[r2SCAN+rVV10] Al2Si4O10(O2) [P-1]: field gradient Vzz (Al) = -0.85 ×10²¹ V/m², field gradient's asymmetry (Al) = 0.95, quadrupole coupling size (Al) = 3.00 MHz, highest NQR line (Al) = 0.800 MHz
[r²SCAN] La2BiH3 [C2/m]: field gradient Vzz (Bi) = 13.0 ×10²¹ V/m², field gradient's asymmetry (Bi) = 0.18, quadrupole coupling size (Bi) = 132 MHz, highest NQR line (Bi) = 22.0 MHz
[r²SCAN] Sr2Cu5Si3 [Ibam]: field gradient Vzz (Sr) = 2.07 ×10²¹ V/m², field gradient's asymmetry (Sr) = 0.44, quadrupole coupling size (Sr) = 15.2 MHz, highest NQR line (Sr) = 2.50 MHz
[r²SCAN] SrRh4As2 [P42/mnm]: field gradient Vzz (As) = -2.93 ×10²¹ V/m², field gradient's asymmetry (As) = 0.17, quadrupole coupling size (As) = 22.0 MHz, highest NQR line (As) = 11.1 MHz